DFT results

| Compound | System | Method | Remark | Shortest bond length Ga-O [Å] | Longest bond length Ga-O [Å] | Bond length Ga-N (to the adsorbate) [Å] |
|---|---|---|---|---|---|---|
| a-InGaZnO4 (6.9 OH/nm²) | surface Ga atom (bonded to 3 O, and to N of the adsorbate; 1.0 Å below the adsorbate-free surface's top heavy atom) beside the adsorbed product of the step O-H* + Ta(NtBu)(NEt2)3 → O-Ta(NtBu)(NEt2)2* + HNEt2, coverage 0.86 per nm² | r2SCAN+rVV10 | one small patch, and a learned potential made the glass; the surface is metastable, as it has a lower form; the product may have lower forms | 1.83 | 1.90 | 1.98 |